{"formula": "ordered NdP0.5Sb0.5", "sg": "P4/mmm", "xc": "HSE06+SOC", "remark": "not the ground state", "largest single-site spin moment (m_max) [μ_B]": 2.806, "magnitude of the largest atomic orbital magnetic moment [μ_B]": 2.617}
{"formula": "AlCoMn2", "sg": "F-43m", "case": "-3% (110) biaxial strain", "xc": "HSE06", "remark": "doubtful: the run may have ended in a false, metastable or unconverged electronic or spin state", "largest single-site spin moment (m_max) [μ_B]": 3.726}
{"formula": "FeAsS4", "sg": "C2/m", "xc": "HSE06", "remark": "not the ground state", "largest single-site spin moment (m_max) [μ_B]": 1.246}
{"formula": "LiFeCl4", "sg": "I-4", "xc": "PBEsol+SOC", "largest single-site spin moment (m_max) [μ_B]": 3.740, "magnitude of the largest atomic orbital magnetic moment [μ_B]": 0.030}